Task: estimate the r2SCAN-D4//ωB97X-D3(BJ) result for gaseous MoSCl2 (name: dichlorosulfidomolybdenum) (remark: the singlet is spin-contaminated, so the true gap is probably about twice this).
Answer: singlet–triplet splitting ΔE_ST (singlet minus triplet, no ZPE) 0.22 eV

Q: What does ωB97M-V//ωB97X-D3(BJ) give for gaseous ReH4⁺ (triplet, cation of: rhenium tetrahydride) (remark: the singlet is spin-contaminated, so the true gap is probably about twice this)?
A: The singlet–triplet splitting ΔE_ST (singlet minus triplet, no ZPE) is 0.47 eV.

Q: What does ωB97M-V//ωB97X-D3(BJ) give for gaseous Ti(NH3) (name: amminetitanium) (remark: the singlet is spin-contaminated, so the true gap is probably about twice this)?
A: The singlet–triplet splitting ΔE_ST (singlet minus triplet, no ZPE) is 0.45 eV.

Q: What does r2SCAN-D4//ωB97X-D3(BJ) give for gaseous Ti(NEtMe)⁻ (triplet, anion of: (ethylmethylamido)titanium) (remark: the singlet is spin-contaminated, so the true gap is probably about twice this)?
A: The singlet–triplet splitting ΔE_ST (singlet minus triplet, no ZPE) is 0.43 eV.

Task: estimate the B2GP-PLYP-D3(BJ)//ωB97X-D3(BJ) result for gaseous CuF(dmap)⁺ (triplet, cation of: (1-dimethylamino-2-propoxo)fluorocopper) (remark: the singlet is spin-contaminated, so the true gap is probably about twice this; a ground state's spin is unsure; the ion is at best metastable).
Answer: singlet–triplet splitting ΔE_ST (singlet minus triplet, no ZPE) 0.05 eV

Task: estimate the B2GP-PLYP-D3(BJ)//ωB97X-D3(BJ) result for gaseous Ru(PMe3) (name: (trimethylphosphine)ruthenium) (remark: the singlet is spin-contaminated, so the true gap is probably about twice this; spin-contaminated).
Answer: singlet–triplet splitting ΔE_ST (singlet minus triplet, no ZPE) 0.15 eV

Task: estimate the B2GP-PLYP-D3(BJ)//ωB97X-D3(BJ) result for gaseous WH2F⁺ (triplet, cation of: fluorodihydridotungsten) (remark: the singlet is spin-contaminated, so the true gap is probably about twice this).
Answer: singlet–triplet splitting ΔE_ST (singlet minus triplet, no ZPE) 0.37 eV

Task: estimate the B2GP-PLYP-D3(BJ)//ωB97X-D3(BJ) result for gaseous In(OH2)⁻ (triplet, in loosely held pieces, anion of: aquaindium) (remark: the singlet is spin-contaminated, so the true gap is probably about twice this).
Answer: singlet–triplet splitting ΔE_ST (singlet minus triplet, no ZPE) 0.16 eV

Q: What does r2SCAN-D4//ωB97X-D3(BJ) give for gaseous WHF2⁻ (triplet, anion of: difluorohydridotungsten) (remark: the singlet is spin-contaminated, so the true gap may differ much; a ground state's spin is unsure)?
A: The singlet–triplet splitting ΔE_ST (singlet minus triplet, no ZPE) is 0.05 eV.

Q: What does B2GP-PLYP-D3(BJ)//ωB97X-D3(BJ) give for gaseous TaCl(OMe)⁺ (triplet, cation of: chloro(methoxo)tantalum) (remark: the singlet is spin-contaminated, so the true gap is probably about twice this)?
A: The singlet–triplet splitting ΔE_ST (singlet minus triplet, no ZPE) is 0.13 eV.

Task: estimate the r2SCAN-D4//ωB97X-D3(BJ) result for gaseous Sb(CF3) (name: (trifluoromethyl)antimony) (remark: the singlet is spin-contaminated, so the true gap is probably about twice this).
Answer: singlet–triplet splitting ΔE_ST (singlet minus triplet, no ZPE) 0.29 eV

Q: What does B2GP-PLYP-D3(BJ)//ωB97X-D3(BJ) give for gaseous MeCp⁺ (triplet, cation of: methylcyclopentadienyl radical) (remark: the singlet is spin-contaminated, so the true gap may differ much; a ground state's spin is unsure)?
A: The singlet–triplet splitting ΔE_ST (singlet minus triplet, no ZPE) is 0.21 eV.

Q: What does PBE0-D3(BJ)//ωB97X-D3(BJ) give for gaseous Ru(CO)(N2) (name: carbonyl(dinitrogen)ruthenium) (remark: the singlet is spin-contaminated, so the true gap is probably about twice this)?
A: The singlet–triplet splitting ΔE_ST (singlet minus triplet, no ZPE) is 0.34 eV.

Q: What does ωB97M-V//ωB97X-D3(BJ) give for gaseous CH2 (name: methylene) (remark: the singlet is spin-contaminated, so the true gap may differ much)?
A: The singlet–triplet splitting ΔE_ST (singlet minus triplet, no ZPE) is 0.35 eV.

Q: What does r2SCAN-D4//ωB97X-D3(BJ) give for gaseous Ni(O2CH)⁺ (triplet, cation of: (formato)nickel) (remark: the singlet is spin-contaminated, so the true gap may differ much)?
A: The singlet–triplet splitting ΔE_ST (singlet minus triplet, no ZPE) is 0.31 eV.

Q: What does ωB97M-V//ωB97X-D3(BJ) give for gaseous MnO2Cl (name: chlorodioxomanganese) (remark: the singlet is spin-contaminated, so the true gap is probably about twice this; a ground state's spin is unsure)?
A: The singlet–triplet splitting ΔE_ST (singlet minus triplet, no ZPE) is 0.30 eV.

Q: What does PBE0-D3(BJ)//ωB97X-D3(BJ) give for gaseous ZrEt⁻ (triplet, anion of: ethylzirconium) (remark: the singlet is spin-contaminated, so the true gap is probably about twice this)?
A: The singlet–triplet splitting ΔE_ST (singlet minus triplet, no ZPE) is 0.24 eV.

Q: What does B2GP-PLYP-D3(BJ)//ωB97X-D3(BJ) give for gaseous NiI(NH2) (name: amidoiodonickel) (remark: the singlet is spin-contaminated, so the true gap is probably about twice this)?
A: The singlet–triplet splitting ΔE_ST (singlet minus triplet, no ZPE) is 0.63 eV.

Q: What does PBE0-D3(BJ)//ωB97X-D3(BJ) give for gaseous Nb(SH)3 (name: tris(sulfanyl)niobium) (remark: the singlet is spin-contaminated, so the true gap is probably about twice this; the neutral has a lower form)?
A: The singlet–triplet splitting ΔE_ST (singlet minus triplet, no ZPE) is 0.31 eV.

Q: What does B2GP-PLYP-D3(BJ)//ωB97X-D3(BJ) give for gaseous CrOBr3⁻ (triplet, anion of: tribromooxochromium) (remark: the singlet is spin-contaminated, so the true gap is probably about twice this)?
A: The singlet–triplet splitting ΔE_ST (singlet minus triplet, no ZPE) is 0.33 eV.

Q: What does ωB97M-V//ωB97X-D3(BJ) give for gaseous Ta(NMe2) (name: (dimethylamido)tantalum) (remark: the singlet is spin-contaminated, so the true gap is probably about twice this)?
A: The singlet–triplet splitting ΔE_ST (singlet minus triplet, no ZPE) is 0.32 eV.

Q: What does r2SCAN-D4//ωB97X-D3(BJ) give for gaseous ZrCpH2⁻ (triplet, anion of: (cyclopentadienyl)dihydridozirconium) (remark: the singlet is spin-contaminated, so the true gap may differ much)?
A: The singlet–triplet splitting ΔE_ST (singlet minus triplet, no ZPE) is 0.14 eV.

Task: estimate the r2SCAN-D4//ωB97X-D3(BJ) result for gaseous SeMe⁺ (triplet, cation of: methylselenium) (remark: the singlet is spin-contaminated, so the true gap is probably about twice this).
Answer: singlet–triplet splitting ΔE_ST (singlet minus triplet, no ZPE) 0.37 eV

Task: estimate the B2GP-PLYP-D3(BJ)//ωB97X-D3(BJ) result for gaseous PdBr⁺ (triplet, cation of: palladium monobromide) (remark: the singlet is spin-contaminated, so the true gap is probably about twice this).
Answer: singlet–triplet splitting ΔE_ST (singlet minus triplet, no ZPE) 0.10 eV

Task: estimate the B2GP-PLYP-D3(BJ)//ωB97X-D3(BJ) result for gaseous TeH⁺ (triplet, cation of: tellurium monohydride) (remark: the singlet is spin-contaminated, so the true gap is probably about twice this).
Answer: singlet–triplet splitting ΔE_ST (singlet minus triplet, no ZPE) 0.40 eV

Task: estimate the r2SCAN-D4//ωB97X-D3(BJ) result for gaseous MoBr2(CO)4 (name: dibromotetracarbonylmolybdenum) (remark: the singlet is spin-contaminated, so the true gap is probably about twice this).
Answer: singlet–triplet splitting ΔE_ST (singlet minus triplet, no ZPE) 0.21 eV

Q: What does B2GP-PLYP-D3(BJ)//ωB97X-D3(BJ) give for gaseous Fe(CO)4 (name: tetracarbonyliron) (remark: a ground state's spin is unsure; spin-contaminated)?
A: The singlet–triplet splitting ΔE_ST (singlet minus triplet, no ZPE) is -1.11 eV.

Q: What does PBE0-D3(BJ)//ωB97X-D3(BJ) give for gaseous ZrH2Cl⁻ (triplet, anion of: chlorodihydridozirconium) (remark: the singlet is spin-contaminated, so the true gap may differ much; a ground state's spin is unsure)?
A: The singlet–triplet splitting ΔE_ST (singlet minus triplet, no ZPE) is 0.14 eV.

Task: estimate the r2SCAN-D4//ωB97X-D3(BJ) result for gaseous TiMe2 (name: dimethyltitanium) (remark: the singlet is spin-contaminated, so the true gap is probably about twice this).
Answer: singlet–triplet splitting ΔE_ST (singlet minus triplet, no ZPE) 0.36 eV

Q: What does PBE0-D3(BJ)//ωB97X-D3(BJ) give for gaseous RuO3F⁻ (triplet, anion of: fluorotrioxoruthenium) (remark: the singlet is spin-contaminated, so the true gap is probably about twice this)?
A: The singlet–triplet splitting ΔE_ST (singlet minus triplet, no ZPE) is 0.25 eV.

Task: estimate the PBE0-D3(BJ)//ωB97X-D3(BJ) result for gaseous Te(NH2)⁺ (triplet, cation of: amidotellurium) (remark: the singlet is spin-contaminated, so the true gap may differ much; a ground state's spin is unsure).
Answer: singlet–triplet splitting ΔE_ST (singlet minus triplet, no ZPE) 0.04 eV

Q: What does B2GP-PLYP-D3(BJ)//ωB97X-D3(BJ) give for gaseous MoCpBr (name: bromo(cyclopentadienyl)molybdenum) (remark: the singlet is spin-contaminated, so the true gap is probably about twice this)?
A: The singlet–triplet splitting ΔE_ST (singlet minus triplet, no ZPE) is 0.25 eV.